{"compound": "intermetallic AgAl3", "space_group": "P4/nmm, no. 129", "system": "(100) face, film thickness 12.9 Å", "method": "HLE17", "work function [eV]": 4.75}
{"compound": "intermetallic NbW2", "space_group": "P-3m1, no. 164", "system": "(10-10) face, film thickness 7.8 Å", "method": "PBEsol", "work function [eV]": 4.03}
{"compound": "Hf2Zr2C3 (hafnium zirconium carbide)", "space_group": "P-1, no. 2", "system": "(001) face, film thickness 16.8 Å", "method": "MS-B86bl", "work function [eV]": 2.89}
{"compound": "intermetallic SrMg5In6", "system": "(010) slab, thickness ≈ 7 Å, indexed as {110} in the underlying tetragonal cell, Sn substituted for the outermost In", "method": "HSE06", "work function [eV]": 4.08}